Computed values

With LC-ωPBE-D3(BJ)/SMD//B3LYP-D4, we obtain for the breaking of the Si-Ge bond in a cluster model of SiGe, SiH$_2$(GeH$_3$)-GeH$_3$, on reaction with H$_3$PO$_4$ in the aqueous phase (3 additional explicit water molecules, 1 M etchant, direct pathway without adduct formation) (remark: this method missed its lab check; in ωB97M-V/SMD it lies below a neighboring minimum, so is no barrier from that side) a Gibbs energy ΔG of transition state 2 (transfer of hydrogen) relative to the infinitely separated reactants at 25 °C of 115.9 kJ mol⁻¹.

With r²SCAN-D4/SMD//B3LYP-D4, we obtain for neutral Si–O bond hydrolysis in SiF$_3$–OSiH$_3$ (SiO$_2$ cluster model) in water (extra explicit H2O: 3, medium: pure water, mechanism: associative) (remark: this method missed its lab check; in ωB97M-V/SMD it lies below a neighboring minimum, so is no barrier from that side) a Gibbs energy ΔG of transition state 2 (transfer of hydrogen) relative to the infinitely separated reactants at 25 °C of -1.3 kJ mol⁻¹.

Calculations on the aqueous cleavage of the Mo-O bond of MoO2(OH)-OMoO2OH (a cluster model of MoO3) by HBr (3 further explicit waters, etchant at 1 mol/L, its parts already together, a path on which the metal first binds the new group) with r²SCAN-D4/SMD//B3LYP-D4 (remark: this method missed its lab check; the vibrations don't confirm a saddle; includes the metal's uptake of water; the metal may hold too few waters; forms with a further bridge, which can be much lower, were left out) yield a ΔG‡(TS2) with respect to the separated reactants for Mo–O bond scission at 25 °C of 32.0 kJ mol⁻¹.

Calculations on aqueous hydrolysis of the silicon–nitrogen bond by H2O in silicon nitride modeled as the Si(NH$_2$)$_2$F-NHSiH$_3$ cluster (extra explicit H2O: 4, medium: pure water, mechanism: associative) with PBE0-D3(BJ)/SMD//B3LYP-D4 (remark: this method missed its lab check; in ωB97M-V/SMD it lies below a neighboring minimum, so is no barrier from that side) yield a Gibbs energy ΔG of transition state 2 (transfer of hydrogen) relative to the infinitely separated reactants at 25 °C of 47.6 kJ mol⁻¹, a Gibbs free energy of TS3 (2 H transfers) relative to the separated reactants at 25 °C of 42.2 kJ mol⁻¹ and a relative Gibbs energy of TS5 (H transfer, 25 °C, separated reactants = 0) of 18.7 kJ mol⁻¹.

With PBE0-D3(BJ)/SMD//B3LYP-D4, we obtain for the aqueous cleavage of the Si-O bond of Si(OSiH3)(OH)2-OSiH3 (a cluster model of SiO2) by HF (2 further explicit waters, etchant at 1 mol/L, associative path) (remark: this method missed its lab check; in ωB97M-V/SMD it lies below a neighboring minimum, so is no barrier from that side) a Gibbs energy ΔG of transition state 2 (transfer of hydrogen) relative to the infinitely separated reactants at 25 °C of 47.9 kJ mol⁻¹.

With ωB97M-V/C-PCM//B3LYP-D4, we obtain for Si-O cleavage by aqueous HF/CH3COOH in a Si(OH)$_3$-OSiH$_3$ cluster representing SiO$_2$ (associative reaction path, 1 M etchant as a preformed complex, 3 added explicit waters) (remark: this method missed its lab check; in ωB97M-V/SMD it lies below a neighboring minimum, so is no barrier from that side) a Gibbs energy ΔG of transition state 2 (transfer of hydrogen) relative to the infinitely separated reactants at 25 °C of 31.9 kJ mol⁻¹ and a ΔG$_{TS4}$ relative to the sum of the isolated reactants (Si-O scission, T = 25 °C) of 38.7 kJ mol⁻¹.

Calculations on the silicon nitride wet-etch step in which water, aided by H$_3$PO$_4$, cleaves the Si-N bond of the model cluster SiF$_3$-N(SiH$_3$)$_2$ in aqueous solution (3 extra explicit H2O, [etchant] = 1 M, associative pathway) with r²SCAN-D4/SMD//B3LYP-D4 (remark: this method missed its lab check; in ωB97M-V/SMD it lies below a neighboring minimum, so is no barrier from that side) yield a Gibbs free energy of TS2 (2 H transfers) relative to the separated reactants at 25 °C of 15.1 kJ mol⁻¹.

With PBE0-D3(BJ)/SMD//B3LYP-D4, we obtain for the wet-etch reaction in which aqueous HF$_2$⁻ breaks the Si-Si bond of silicon modeled as a SiH$_2$(SiH$_3$)-SiH$_3$ cluster (3 extra explicit H2O, [etchant] = 1 M, associative pathway) (remark: this method missed its lab check; no saddle was found, so a constrained structure stands in for it) a Gibbs free energy of TS2 (Si–Si bond cleavage) relative to the separated reactants at 25 °C of 116.9 kJ mol⁻¹.

Calculations on Si–O bond rupture in Si(OH)$_3$-OH on reaction with HF in aqueous medium (2 extra explicit H2O, [etchant] = 1 M, associative pathway) with DLPNO-CCSD(T)/CBS//B3LYP-D4 plus ωB97M-V/SMD solvation (remark: this method missed its lab check; in ωB97M-V/SMD it lies below a neighboring minimum, so is no barrier from that side) yield a Gibbs free energy of TS2 (2 H transfers) relative to the separated reactants at 25 °C of 60.6 kJ mol⁻¹.

With ωB97M-V/C-PCM//B3LYP-D4, we obtain for the aqueous oxidation of the Ge-Ge bond of GeH(OH)2-GeH3 (a cluster model of germanium) by HO2⁻ (3 further explicit waters, etchant at 1 mol/L, multistep oxidation) (remark: this method missed its lab check; probably too high, as this functional overestimates saddles with a long O-O bond) a Gibbs free energy of TS2 (Ge–O formation, Ge–Ge and O–O cleavage, H transfer) relative to the separated reactants at 25 °C of 67.9 kJ mol⁻¹.

Calculations on the aqueous cleavage of the Si-N bond of SiF3-NHSiH3 (a cluster model of silicon nitride) by water (helped by acetic acid) (3 extra explicit H2O, [etchant] = 1 M, associative pathway) with LC-ωPBE-D3(BJ)/SMD//B3LYP-D4 (remark: this method missed its lab check; in ωB97M-V/SMD it lies below a neighboring minimum, so is no barrier from that side) yield a Gibbs energy ΔG of transition state 2 (transfer of hydrogen) relative to the infinitely separated reactants at 25 °C of 2.5 kJ mol⁻¹.

With PBE0-D3(BJ)/SMD//B3LYP-D4, we obtain for Si–O bond cleavage in the low-k organosilicate cluster model Si(OSiH$_3$)$_2$(CH$_3$)–OSiH$_3$ by HF with HCl in aqueous solution (associative reaction path, 1 M etchant as a preformed complex, 3 added explicit waters) (remark: this method missed its lab check; in ωB97M-V/SMD it lies below a neighboring minimum, so is no barrier from that side) a ΔG‡(TS2) with respect to the separated reactants for Si–O bond scission at 25 °C of 62.4 kJ mol⁻¹.

With ωB97M-V/C-PCM//B3LYP-D4, we obtain for the aqueous cleavage of the Si-As bond of SiH2(OH)-AsH2 (a cluster model of arsenic-doped silicon) by OH⁻ (3 extra explicit H2O, [etchant] = 1 M, associative pathway) (remark: this method missed its lab check; in ωB97M-V/SMD it lies below a neighboring minimum, so is no barrier from that side) a ΔG‡(TS2) with respect to the separated reactants for Si–As bond scission at 25 °C of -20.4 kJ mol⁻¹.

With PBE0-D3(BJ)/SMD//B3LYP-D4, we obtain for Si–O bond cleavage in Si(OH)$_2$F-OSi(OH)$_3$ (SiO$_2$ cluster model) by HF with HCl in aqueous solution (associative reaction path, 1 M etchant as a preformed complex, 3 added explicit waters) (remark: this method missed its lab check; in ωB97M-V/SMD it lies below a neighboring minimum, so is no barrier from that side) a Gibbs energy ΔG of transition state 2 (transfer of hydrogen) relative to the infinitely separated reactants at 25 °C of 20.5 kJ mol⁻¹.

Calculations on H$_3$O⁺-assisted Si–O cleavage by aqueous HF in Si(OH)$_3$-OGe(OH)$_3$ (a cluster model of oxidized SiGe) (associative reaction path, 1 M etchant as a preformed complex, 3 added explicit waters) with LC-ωPBE-D3(BJ)/SMD//B3LYP-D4 (remark: this method missed its lab check; in ωB97M-V/SMD it lies below a neighboring minimum, so is no barrier from that side) yield a Gibbs energy ΔG of transition state 2 (transfer of hydrogen) relative to the infinitely separated reactants at 25 °C of 28.0 kJ mol⁻¹.

Calculations on aqueous HO$_2$⁻ oxidation of the Ge–Si bond in SiGe below its native oxide (modeled by the cluster Ge(OSiH$_3$)$_2$(SiH$_3$)-SiH$_3$) (3 more waters included explicitly, 1 mol dm⁻³ etchant, oxidation proceeds stepwise) with PBE0-D3(BJ)/SMD//B3LYP-D4 (remark: this method missed its lab check; no saddle was found, so a constrained structure stands in for it) yield a ΔG‡(TS2) with respect to the separated reactants for Ge–Si bond scission at 25 °C of 3.6 kJ mol⁻¹.

With ωB97M-V/SMD//B3LYP-D4, we obtain for the aqueous cleavage of the Si-O bond of Si(OSi(OH)3)2F-OSi(OH)3 (a cluster model of SiO2) by acid hydrolysis with H3O⁺ (3 extra explicit H2O, [etchant] = 1 M, associative pathway) (remark: this method missed its lab check; in ωB97M-V/SMD it lies below a neighboring minimum, so is no barrier from that side; probably too high, as the hydronium must stay beside the bond) a Gibbs energy ΔG of transition state 2 (transfer of hydrogen) relative to the infinitely separated reactants at 25 °C of 89.0 kJ mol⁻¹ and a G(TS3, Si-O breaking + H transfer) − G(separated reactants) at 25 °C of 89.1 kJ mol⁻¹.

With r²SCAN-D4/SMD//B3LYP-D4, we obtain for F⁻-induced B–N bond scission in the SiBN model cluster B(OH)$_2$-NHSiH$_3$ in water (3 extra explicit H2O, [etchant] = 1 M, associative pathway) (remark: this method missed its lab check; in ωB97M-V/SMD it lies below a neighboring minimum, so is no barrier from that side) a Gibbs energy ΔG of transition state 2 (transfer of hydrogen) relative to the infinitely separated reactants at 25 °C of 51.7 kJ mol⁻¹.

With ωB97M-V/SMD//B3LYP-D4, we obtain for F⁻-induced Si–Ge bond scission in the SiGe model cluster SiH$_2$(GeH$_3$)-GeH$_3$ in water (3 extra explicit H2O, [etchant] = 1 M, associative pathway) (remark: this method missed its lab check; no saddle was found, so a constrained structure stands in for it) a ΔG‡(TS2) with respect to the separated reactants for Si–Ge bond scission at 25 °C of 70.0 kJ mol⁻¹ and a ΔG‡ for Si-O bond formation via TS3 measured from the separated reactants at 25 °C of 73.0 kJ mol⁻¹.

Calculations on the aqueous cleavage of the Si-Si bond of SiH2(OH)-Si(GeH3)3 (a cluster model of SiGe) by water (3 further explicit waters, in pure water, direct path with no adduct) with r²SCAN-D4/SMD//B3LYP-D4 (remark: this method missed its lab check; in ωB97M-V/SMD it lies below a neighboring minimum, so is no barrier from that side) yield a Gibbs energy ΔG of transition state 2 (transfer of hydrogen) relative to the infinitely separated reactants at 25 °C of 45.3 kJ mol⁻¹.

Calculations on the wet-etch step in which aqueous HF and H$_3$O⁺ together break the Si-O bond of SiH$_2$(OH)-OSiH$_3$ (a cluster representing HSQ) (associative reaction path, 1 M etchant as a preformed complex, 3 added explicit waters) with r²SCAN-D4/SMD//B3LYP-D4 (remark: this method missed its lab check; in ωB97M-V/SMD it lies below a neighboring minimum, so is no barrier from that side) yield a Gibbs energy ΔG of transition state 2 (transfer of hydrogen) relative to the infinitely separated reactants at 25 °C of 37.4 kJ mol⁻¹, a relative Gibbs energy of the third transition state (hydrogen transfer, 25 °C, separated reactants = 0) of 40.7 kJ mol⁻¹ and a ΔG$_{TS4}$ relative to the sum of the isolated reactants (Si-O scission, T = 25 °C) of 32.0 kJ mol⁻¹.

Calculations on aqueous hydrolysis of the silicon–nitrogen bond by H2O in silicon nitride modeled as the Si(OH)$_2$F-NHSiH$_3$ cluster (extra explicit H2O: 3, medium: pure water, mechanism: associative) with ωB97M-V/SMD//B3LYP-D4 (remark: this method missed its lab check; in ωB97M-V/SMD it lies below a neighboring minimum, so is no barrier from that side) yield a Gibbs energy ΔG of transition state 2 (transfer of hydrogen) relative to the infinitely separated reactants at 25 °C of 44.8 kJ mol⁻¹.

With ωB97M-V/SMD//B3LYP-D4, we obtain for the aqueous cleavage of the Si-N bond of Si(NH2)2F-NHSiH3 (a cluster model of silicon nitride) by H2SO4 (3 further explicit waters, etchant at 1 mol/L, its parts already together, associative path) (remark: this method missed its lab check; in ωB97M-V/SMD it lies below a neighboring minimum, so is no barrier from that side) a Gibbs energy ΔG of transition state 2 (transfer of hydrogen) relative to the infinitely separated reactants at 25 °C of -28.5 kJ mol⁻¹, a relative Gibbs energy of the third transition state (hydrogen transfer, 25 °C, separated reactants = 0) of -47.6 kJ mol⁻¹ and a relative Gibbs energy of TS5 (H transfer, 25 °C, separated reactants = 0) of -71.9 kJ mol⁻¹.

Calculations on hydrolytic Si–O bond cleavage in the titanium silicate cluster Si(OH)$_3$-OTi(OH)$_3$ with aqueous H$_3$O⁺ as the acid (3 extra explicit H2O, [etchant] = 1 M, associative pathway) with r²SCAN-D4/SMD//B3LYP-D4 (remark: this method missed its lab check; in ωB97M-V/SMD it lies below a neighboring minimum, so is no barrier from that side; includes the metal's uptake of water; the metal may hold too few waters; forms with a further bridge, which can be much lower, were left out) yield a Gibbs energy ΔG of transition state 2 (transfer of hydrogen) relative to the infinitely separated reactants at 25 °C of 52.7 kJ mol⁻¹.

Calculations on the aqueous cleavage of the Ge-O bond of Ge(OH)3-OH by H2O2 (keeping its O-O bond) (3 extra explicit H2O, [etchant] = 1 M, associative pathway) with r²SCAN-D4/SMD//B3LYP-D4 (remark: this method missed its lab check; in ωB97M-V/SMD it lies below a neighboring minimum, so is no barrier from that side) yield a Gibbs energy ΔG of transition state 2 (transfer of hydrogen) relative to the infinitely separated reactants at 25 °C of 28.2 kJ mol⁻¹.

Calculations on Si–N bond cleavage in Si(NH$_2$)$_3$-NH$_2$ (a silicon nitride cluster model) by OH⁻ with N(CH$_3$)$_4$⁺ in aqueous solution (associative reaction path, 1 M etchant as a preformed complex, 3 added explicit waters) with PBE0-D3(BJ)/SMD//B3LYP-D4 (remark: this method missed its lab check; in ωB97M-V/SMD it lies below a neighboring minimum, so is no barrier from that side) yield a Gibbs energy ΔG of transition state 2 (transfer of hydrogen) relative to the infinitely separated reactants at 25 °C of 35.1 kJ mol⁻¹.

Calculations on the aqueous cleavage of the Si-Br bond of SiH3-Br by HF2⁻ (3 further explicit waters, etchant at 1 mol/L, associative path) with ωB97M-V/C-PCM//B3LYP-D4 (remark: this method missed its lab check; no saddle was found, so a constrained structure stands in for it) yield a ΔG‡(TS2) with respect to the separated reactants for Si–Br bond scission at 25 °C of -35.5 kJ mol⁻¹.

Calculations on the combined attack of HF(aq) and H$_3$O⁺(aq) that cleaves the Si–N bond in silicon nitride modeled as the cluster Si(NHSiH$_3$)$_2$(NH$_2$)-NH$_2$ (associative reaction path, 1 M etchant as a preformed complex, 3 added explicit waters) with r²SCAN-D4/SMD//B3LYP-D4 (remark: this method missed its lab check; in ωB97M-V/SMD it lies below a neighboring minimum, so is no barrier from that side) yield a Gibbs free energy of TS2 (2 H transfers) relative to the separated reactants at 25 °C of -68.8 kJ mol⁻¹.

With DLPNO-CCSD(T)/CBS//B3LYP-D4 plus ωB97M-V/SMD solvation, we obtain for the aqueous cleavage of the Si-O bond of Si(CH3)(OH)2-OH (a cluster model of a low-k organosilicate) by HF (3 further explicit waters, etchant at 1 mol/L, associative path) (remark: this method missed its lab check; in ωB97M-V/SMD it lies below a neighboring minimum, so is no barrier from that side) a Gibbs free energy of TS2 (2 H transfers) relative to the separated reactants at 25 °C of 73.6 kJ mol⁻¹ and a free energy at 25 °C of the third activated complex (cleavage of the Si-O bond) with the separated reactants taken as zero of 26.5 kJ mol⁻¹.

With ωB97M-V/SMD//B3LYP-D4, we obtain for neutral Ge–Si bond hydrolysis in GeH(OH)$_2$–SiH$_3$ (SiGe cluster model) in water (pure water, 3 explicit water molecules added, direct reaction, no adduct formed) (remark: this method missed its lab check; in ωB97M-V/SMD it lies below a neighboring minimum, so is no barrier from that side) a Gibbs free energy of TS2 (2 H transfers) relative to the separated reactants at 25 °C of 156.0 kJ mol⁻¹.

Calculations on Si–O bond cleavage in Si(OSiH$_3$)$_2$F-OSiH$_3$ (SiO$_2$ cluster model) by HF with H$_3$PO$_4$ in aqueous solution (associative reaction path, 1 M etchant as a preformed complex, 3 added explicit waters) with PBE0-D3(BJ)/SMD//B3LYP-D4 (remark: this method missed its lab check; in ωB97M-V/SMD it lies below a neighboring minimum, so is no barrier from that side) yield a Gibbs energy ΔG of transition state 2 (transfer of hydrogen) relative to the infinitely separated reactants at 25 °C of 47.4 kJ mol⁻¹.

With ωB97M-V/C-PCM//B3LYP-D4, we obtain for the aqueous cleavage of the Si-N bond of Si(NH2)(OH)2-N(SiH3)2 (a cluster model of silicon nitride) by acid hydrolysis with H3O⁺ (3 further explicit waters, etchant at 1 mol/L, associative path) (remark: this method missed its lab check; in ωB97M-V/SMD it lies below a neighboring minimum, so is no barrier from that side) a Gibbs energy ΔG of transition state 2 (transfer of hydrogen) relative to the infinitely separated reactants at 25 °C of 6.7 kJ mol⁻¹.